Calculated properties

crystal	symmetry	expt.	method	Tc (iso. Eliashberg, r2SCAN) [K]
Zn4Rh4La3	#71	-	isotropic Eliashberg theory in r2SCAN	1.4
kotulskite (PdTe)	-	superconducting temperature 3.85 K (NiAs type, depends on preparation and exact stoichiometry)	isotropic Eliashberg theory in r2SCAN	4.0